First-principles data

hexagonal Co (P6_3/mmc, hexagonal), suspended (0001)-oriented film, 1.78 nm in thickness,, 9-monolayer film, J ∥ [11-20], 300 K by DFT-PBEsol (remark: not checked against measurements) => ballistic conductance per width 26.8 G₀/nm, ballistic conductance per cross-sectional area 1.16 ×10¹⁵ S/m², ratio to the bulk's ballistic conductance per area 1.04, ratio to the bulk's conductivity (at the same constant relaxation time) 1.07, share of the ballistic conductance in the majority spin channel 43 %
TaP (I41md), free-standing 1.09 nm thick (112) film, 10 atomic layers, unlike faces with the top one Ta-terminated, 300 K, current along [1-10] by DFT (r2SCAN) (remark: not checked against measurements; magnetic here, unlike the bulk, perhaps spuriously; functionals differ widely on its moments) => ballistic conductance per width 2.23 G₀/nm, ballistic conductance per cross-sectional area 0.159 ×10¹⁵ S/m², ratio to the bulk's ballistic conductance per area 2.95, ratio to the bulk's conductivity (at the same constant relaxation time) 0.805, share of the ballistic conductance in the majority spin channel 47 %
CoSi (P213), free-standing 1.1 nm thick (100) film, 20 atomic layers, both faces Co/Si-terminated and cut 0.87 Å above the next Co/Si layer, with 5.2 F atoms/nm² adsorbed in an ordered layer on the top face, 300 K, current along the less conductive in-plane <100> axis by PBEsol + non-self-consistent spin-orbit coupling on rescaled r2SCAN geometries (remark: not checked against measurements; functionals differ widely on its moments) => ballistic conductance per width 3.07 G₀/nm, ballistic conductance per cross-sectional area 0.217 ×10¹⁵ S/m², ratio to the bulk's ballistic conductance per area 2.92, ratio to the bulk's conductivity (at the same constant relaxation time) 2.08, ratio to the clean film's ballistic conductance (along the same crystal direction) 0.654
hexagonal Pd2Si (P-62m, hexagonal), suspended (0001)-oriented film, 0.19 nm in thickness,, 1 atomic layer, both faces Pd/Si-terminated and cut 1.75 Å above the next Pd/Si layer, 300 K, current along [11-20] by PBEsol + non-self-consistent spin-orbit coupling on rescaled r2SCAN geometries (remark: not checked against measurements) => ballistic conductance per width (Fermi level shifted by -0.2 eV) 2.80 G₀/nm, ballistic conductance per width (Fermi level shifted by -0.1 eV) 2.83 G₀/nm, ballistic conductance per width (Fermi level shifted by +0.1 eV) 3.30 G₀/nm, ballistic conductance per width (Fermi level shifted by +0.2 eV) 3.86 G₀/nm
cubic RuAl (Pm-3m, cubic), suspended (110)-oriented film, 2.95 nm in thickness,, 14 atomic layers thick, top surface covered by an ordered hydrogen overlayer at 7.9 atoms nm⁻², T = 300 K, current ∥ [001] by DFT (r2SCAN) (remark: not checked against measurements; a slightly lower magnetic state may exist) => ballistic conductance per width 43.2 G₀/nm, ballistic conductance per cross-sectional area 1.13 ×10¹⁵ S/m², ratio to the bulk's ballistic conductance per area 0.895, ratio to the bulk's conductivity (at the same constant relaxation time) 0.752
hexagonal Ru (P6_3/mmc, hexagonal), suspended (0001)-oriented film, 0.64 nm in thickness,, 3 atomic layers thick, top surface covered by an ordered nitrogen overlayer at 7.9 atoms nm⁻², T = 300 K, current ∥ [11-20] by RPBE on rescaled r2SCAN geometries (remark: not checked against measurements) => ballistic conductance per width (Fermi level shifted by -0.2 eV) 10.5 G₀/nm, ballistic conductance per width (Fermi level shifted by -0.1 eV) 11.4 G₀/nm, ballistic conductance per width (Fermi level shifted by +0.1 eV) 11.3 G₀/nm, ballistic conductance per width (Fermi level shifted by +0.2 eV) 11.0 G₀/nm
TiN (Fm-3m), free-standing 0.45 nm thick (110) film, 3 atomic layers, 300 K, current along [1-10] by RPBE on rescaled r2SCAN geometries (remark: not checked against measurements) => ballistic conductance per width (Fermi level shifted by -0.2 eV) 4.86 G₀/nm, ballistic conductance per width (Fermi level shifted by -0.1 eV) 5.15 G₀/nm, ballistic conductance per width (Fermi level shifted by +0.1 eV) 6.28 G₀/nm, ballistic conductance per width (Fermi level shifted by +0.2 eV) 6.91 G₀/nm
cubic PtAl (P2_13, cubic), suspended (100)-oriented film, 1.46 nm in thickness,, 12 atomic layers, both surfaces Al/Pt-terminated and cut 0.92 Å above the next Al/Pt plane, T = 300 K, transport along the higher-conductivity in-plane <100> direction by PBEsol on rescaled r2SCAN geometries (remark: not checked against measurements) => ballistic conductance per width 5.00 G₀/nm, ballistic conductance per cross-sectional area 0.265 ×10¹⁵ S/m², ratio to the bulk's ballistic conductance per area 1.27, ratio to the bulk's conductivity (at the same constant relaxation time) 1.15